Task: estimate the DFT-HSE06 result for AgMn4S8 (space group F-43m).
Answer: computed gap of one spin 1.81 eV

Task: estimate the DFT-r2SCAN result for Ni3CoSe2S2 (space group Cmm2).
Answer: electrons per atom (filled shells, S 3p) 4.6 and band centre from the Fermi level (filled shells, S 3p) -4.84 eV

Task: estimate the DFT-r2SCAN result for Sr2Au6Al (space group Fm-3m).
Answer: volume 22.2 Å³ per atom

Q: What does DFT-r2SCAN give for HfTi2Si (space group Cmcm)?
A: The field gradient Vzz (Hf) is -15.7 ×10²¹ V/m², the field gradient's asymmetry (Hf) is 0.66, the quadrupole coupling size (Hf) is 1278 MHz, the highest NQR line (Hf) is 261 MHz, the field gradient Vzz (Ti) is 1.44 ×10²¹ V/m² and the field gradient's asymmetry (Ti) is 0.35.

Task: estimate the r2SCAN+U result for Ba5Nd8Mn4O21 (space group I4/m).
Answer: distance to the next valence band of its spin 0.00 eV

Q: What does DFT-r2SCAN give for Ti2Se3 (space group P21/m)?
A: The states at the Fermi level per eV per atom of its element (Ti 3d) is 0.85 and the states at the Fermi level per eV per atom of its element (Se 4p) is 0.075.

Q: What does r2SCAN+U+rVV10 give for RbWOBr4 (space group C2/m)?
A: The nearest neighbours (W–O) is 1.90 Å, the nearest neighbours (W–Br) is 2.53 Å and the nearest neighbours (Rb–Br) is 3.39 Å.

Q: What does r2SCAN+rVV10 shifted to the HSE06 gap give for zinc-blende magnesium telluride?
A: The refractive index at long wavelengths is 2.27, the electronic permittivity is 5.16, the refractive index at 589 nm is 2.41, the Abbe number is 13, the onset of direct absorption at 1 per μm is 3.36 eV and the computed onset above band gap is 0.03 eV.

Q: What does DFT-r2SCAN give for LaPtGeSi2 (space group I4mm)?
A: The unscreened plasma energy of free electrons is 4.39 eV, the least unscreened plasma energy over polarisations is 2.68 eV, the lowest plasmon is 15.96 eV, the sunlight absorbed by an opaque piece is 44 %, the daylight through a 10 nm film is 18 % and the width of hyperbolic range is 0.00 eV.

Q: What does DFT-r2SCAN give for LuZnSn2 (space group P4/nmm)?
A: The states at the Fermi level is 0.39 per eV per atom.

Task: estimate the DFT-r2SCAN result for Cs2AlU3O12 (space group R-3m).
Answer: states at the Fermi level per eV per atom of its element (Al 3p) 0.004, states at the Fermi level per eV per atom of its element (U 6d) 0.010, states at the Fermi level per eV per atom of its element (U 5f) 0.26 and states at the Fermi level per eV per atom of its element (O 2p) 0.53

Q: What does r2SCAN+rVV10 give for FrLiMnSe2 (space group I-4m2)?
A: The nearest neighbours (Li–Se) is 2.55 Å, the nearest neighbours (Mn–Se) is 2.55 Å and the nearest neighbours (Fr–Se) is 3.80 Å.

Task: estimate the DFT-r2SCAN result for Cu5Au7 (space group C2/m).
Answer: absorption of a small sphere in water (400 to 700 nm) 29 μm²/μm³ and absorption of a small sphere in water (700 to 1350 nm) 1.8 μm²/μm³

Q: What does r2SCAN+U give for Sr3LaMn2W2O12 (space group P21)?
A: The electron effective mass is 1.40 electron masses.

Task: estimate the DFT-HSE06 result for SnNbSe2 (space group P63/mmc).
Answer: computed band gap 0.00 eV

Task: estimate the DFT-HSE06 result for RbAgBaBr4 (space group P21/m).
Answer: computed band gap 4.07 eV

Q: What does DFT-HSE06 give for Ga2(SO4)(TeO3)(OH)2 (space group P21/m)?
A: The computed band gap is 6.04 eV.

Q: What does DFT-HSE06 give for nickel monoselenide (space group R-3m)?
A: The computed band gap is 0.00 eV.

Task: estimate the DFT-r2SCAN result for Cs3ZrOF5 (space group I4mm).
Answer: electrons per atom (filled shells, F 2p) 5.7 and band centre from the valence band top (filled shells, F 2p) -3.11 eV

Task: estimate the DFT-r2SCAN result for Ra2Cu2US5 (space group C2/m).
Answer: electron mass (along b) 2.8 m_e

Task: estimate the DFT-r2SCAN result for Cu2C2N3H2Cl2 (space group Imma).
Answer: states at the Fermi level per eV per atom of its element (Cu 3d) 0.21, states at the Fermi level per eV per atom of its element (C 2p) 0.005, states at the Fermi level per eV per atom of its element (N 2p) 0.011, states at the Fermi level per eV per atom of its element (H 1s) 0.00 and states at the Fermi level per eV per atom of its element (Cl 3p) 0.070

Task: estimate the DFT-r2SCAN result for Zr4NiRu (space group I422).
Answer: colour CIELAB (L*) 80, colour CIELAB (a*) 0.00, colour CIELAB (b*) 2 and colour CIELAB (C*) 2

Q: What does DFT-r2SCAN give for La5AgPb3 (space group P63/mcm)?
A: The mean Bader charge (La) is 1.25 e, the mean Bader charge (Ag) is -0.87 e and the mean Bader charge (Pb) is -1.79 e.

Task: estimate the r2SCAN shifted to the HSE06 gap result for Ba3Al4O9 (space group P-1).
Answer: refractive index at long wavelengths 1.70, electronic permittivity 2.87, refractive index at 589 nm 1.72, birefringence at long wavelengths 0.017, birefringence at 589 nm 0.018 and Abbe number 52

Q: What does DFT-r2SCAN give for IrAl6Si2 (space group P-62m)?
A: The interband ε2 (3 eV) is 29 and the interband ε2 (5 eV) is 6.5.

Q: What does DFT-HSE06 give for C24H26O6S2 (space group P-1)?
A: The computed least direct gap is 3.78 eV and the computed band gap with spin-orbit coupling is 3.69 eV.

Q: What does DFT-r2SCAN give for Y4Ir2Cu (space group R-3m)?
A: The permittivity at 633 nm (ε1) is -2.7 and the permittivity at 633 nm (ε2) is 15.

Task: estimate the DFT-r2SCAN result for SrRuN3 (space group P2/m).
Answer: formation energy -0.34 eV per atom

Q: What does DFT-r2SCAN give for Sr2CuAu6Al (space group C2/m)?
A: The elastic constant (C44) is 29.8 GPa, the elastic constant (C55) is 29.0 GPa, the elastic constant (C66) is 31.4 GPa, the elastic constant (C15) is 3.1 GPa, the elastic constant (C25) is -13.5 GPa and the elastic constant (C35) is 1.4 GPa.

Q: What does DFT-r2SCAN give for Zr2Cu3Zn9 (space group Cmcm)?
A: The mean Bader basin volume (Zr) is 15.4 Å³, the mean Bader basin volume (Cu) is 14.1 Å³ and the mean Bader basin volume (Zn) is 14.4 Å³.

Task: estimate the r2SCAN+rVV10 shifted to the HSE06 gap result for NaZnSbS3 (space group P21/m).
Answer: computed onset above band gap 0.44 eV, onset of direct absorption at 10 per μm 3.37 eV, direct absorption at 589 nm 0.00 per μm and efficiency of an ideal solar cell 0.5 μm thick by direct absorption 5.6 %

Task: estimate the DFT-r2SCAN result for Mg2HfIr3 (space group Cmmm).
Answer: interband ε2 (0.5 eV) 31, interband ε2 (0.75 eV) 15, interband ε2 (1 eV) 15, interband ε2 (1.25 eV) 20, interband ε2 (1.5 eV) 28 and interband ε2 (2 eV) 17